r²SCAN gives Ti2Cu2Au [P4/mbm] an ω_p of 3.37 eV, an rms electron group velocity at E_F of 2.59 ×10⁵ m/s, an interconnect figure of merit ρλ of 12.0 ×10⁻¹⁶ Ω m², a lowest plasma frequency ω_p of 2.16 eV, a plasma frequency along the direction where it is highest of 4.98 eV and a resistivity scaling figure of merit ρλ for the best axis of 5.87 ×10⁻¹⁶ Ω m².
r2SCAN+rVV10 gives GaY₄Te₂Se [No. 10] an ω_p of 3.35 eV, an rms electron group velocity at E_F of 5.83 ×10⁵ m/s, an interconnect figure of merit ρλ of 26.6 ×10⁻¹⁶ Ω m², a lowest plasma frequency ω_p of 3.05 eV, a plasma frequency along the direction where it is highest of 3.53 eV and a resistivity scaling figure of merit ρλ for the best axis of 23.8 ×10⁻¹⁶ Ω m².
r²SCAN predicts that TiP-type HfAs has an ω_p of 3.06 eV, an rms electron group velocity at E_F of 4.85 ×10⁵ m/s, an interconnect figure of merit ρλ of 27.6 ×10⁻¹⁶ Ω m², a lowest plasma frequency ω_p of 2.35 eV, a plasma frequency along the direction where it is highest of 3.37 eV and a resistivity scaling figure of merit ρλ for the best axis of 23.8 ×10⁻¹⁶ Ω m².
r²SCAN predicts that Tm2Au2Sn [P42/mnm] has an ω_p of 3.26 eV, an rms electron group velocity at E_F of 5.66 ×10⁵ m/s, an interconnect figure of merit ρλ of 28.8 ×10⁻¹⁶ Ω m², a lowest plasma frequency ω_p of 2.82 eV, a plasma frequency along the direction where it is highest of 3.99 eV and a resistivity scaling figure of merit ρλ for the best axis of 18.2 ×10⁻¹⁶ Ω m².
r²SCAN predicts that GaSi23 [Pm-3n] has an ω_p of 1.63 eV, an rms electron group velocity at E_F of 3.53 ×10⁵ m/s and an interconnect figure of merit ρλ of 66.4 ×10⁻¹⁶ Ω m².
r²SCAN predicts that Hf₃NiBe₂Al₃ intermetallic [No. 189] has an ω_p of 3.11 eV, an rms electron group velocity at E_F of 4.22 ×10⁵ m/s, an interconnect figure of merit ρλ of 22.5 ×10⁻¹⁶ Ω m², a lowest plasma frequency ω_p of 3.01 eV, a plasma frequency along the direction where it is highest of 3.15 eV and a resistivity scaling figure of merit ρλ for the best axis of 21.9 ×10⁻¹⁶ Ω m².
r²SCAN predicts that TaNb₂Tc₃ intermetallic [No. 123] has an ω_p of 5.52 eV, an rms electron group velocity at E_F of 8.55 ×10⁵ m/s, an interconnect figure of merit ρλ of 14.1 ×10⁻¹⁶ Ω m², a lowest plasma frequency ω_p of 5.37 eV, a plasma frequency along the direction where it is highest of 5.60 eV and a resistivity scaling figure of merit ρλ for the best axis of 13.9 ×10⁻¹⁶ Ω m².
r²SCAN predicts that HoV₆Sn₆ intermetallic [No. 191] has an ω_p of 1.92 eV, an rms electron group velocity at E_F of 3.08 ×10⁵ m/s, an interconnect figure of merit ρλ of 44.5 ×10⁻¹⁶ Ω m², a lowest plasma frequency ω_p of 1.67 eV, a plasma frequency along the direction where it is highest of 2.03 eV and a resistivity scaling figure of merit ρλ for the best axis of 40.7 ×10⁻¹⁶ Ω m².
r²SCAN gives Sc₂Pd₂Ga intermetallic [No. 15] an ω_p of 2.53 eV, an rms electron group velocity at E_F of 2.70 ×10⁵ m/s, an interconnect figure of merit ρλ of 22.9 ×10⁻¹⁶ Ω m², a lowest plasma frequency ω_p of 2.27 eV, a plasma frequency along the direction where it is highest of 2.80 eV and a resistivity scaling figure of merit ρλ for the best axis of 20.6 ×10⁻¹⁶ Ω m².
r2SCAN+rVV10 predicts that Bi₃Y₈AsTe₄ [No. 166] has an ω_p of 3.54 eV, an rms electron group velocity at E_F of 5.75 ×10⁵ m/s, an interconnect figure of merit ρλ of 24.0 ×10⁻¹⁶ Ω m², a lowest plasma frequency ω_p of 3.47 eV, a plasma frequency along the direction where it is highest of 3.66 eV and a resistivity scaling figure of merit ρλ for the best axis of 22.9 ×10⁻¹⁶ Ω m².
r²SCAN predicts that Mn₄Co₈Ga₃Ge (manganese cobalt gallium germanide) [No. 166] has an ω_p of 2.92 eV, an rms electron group velocity at E_F of 2.68 ×10⁵ m/s, an interconnect figure of merit ρλ of 17.3 ×10⁻¹⁶ Ω m², a lowest plasma frequency ω_p of 2.84 eV, a plasma frequency along the direction where it is highest of 2.96 eV and a resistivity scaling figure of merit ρλ for the best axis of 16.7 ×10⁻¹⁶ Ω m².
r²SCAN gives Ti₄VN₄ (titanium vanadium nitride) [No. 87] an ω_p of 3.51 eV, an rms electron group velocity at E_F of 3.71 ×10⁵ m/s, an interconnect figure of merit ρλ of 15.9 ×10⁻¹⁶ Ω m², a lowest plasma frequency ω_p of 3.50 eV, a plasma frequency along the direction where it is highest of 3.51 eV and a resistivity scaling figure of merit ρλ for the best axis of 15.7 ×10⁻¹⁶ Ω m².